{"compound": "TiCo4Cu", "space_group": "F-43m", "method": "DFT (r2SCAN)", "remark": "doubtful", "E_f [eV/atom]": -0.1}
{"compound": "MgCu2Zn3O6", "space_group": "P31m", "method": "BLYP", "remark": "doubtful: it includes the strain energy of another functional's geometry", "E_f [eV/atom]": -1.4}
{"compound": "PdPtOCl2", "space_group": "C2/c", "method": "revTPSS", "remark": "doubtful: it includes the strain energy of another functional's geometry", "E_f [eV/atom]": -0.3}
{"compound": "Pb2CaNBi", "space_group": "P4/mmm", "method": "DFT-PBEsol", "E_f [eV/atom]": -0.2}
{"compound": "Rb2KI3Br6", "space_group": "C2/m", "method": "DFT-PBEsol", "E_f [eV/atom]": -1.1}
{"compound": "LaFe2Si", "space_group": "P63/mmc", "method": "optPBE-vdW", "E_f [eV/atom]": -0.3}
{"compound": "In2ZrSe3", "space_group": "P21/m", "method": "vdW-DF2", "remark": "doubtful: it includes the strain energy of another functional's geometry", "E_f [eV/atom]": -0.9}
{"compound": "Lu2NbVO8", "space_group": "I-4m2", "method": "DFT-PBEsol", "E_f [eV/atom]": -3.0}
{"compound": "FeIr4Al3", "space_group": "P4/mmm", "method": "hybrid DFT (HSE06)", "E_f [eV/atom]": -1.0}
{"compound": "Cu2PbTe3", "space_group": "Imm2", "method": "DFT-PBEsol", "E_f [eV/atom]": 0.0}
{"compound": "PbLa2Se3", "space_group": "P-3m1", "method": "DFT (r2SCAN)", "E_f [eV/atom]": -1.7}
{"compound": "MgHgZn2Te4", "space_group": "Ama2", "method": "DFT-PBEsol", "E_f [eV/atom]": -0.4}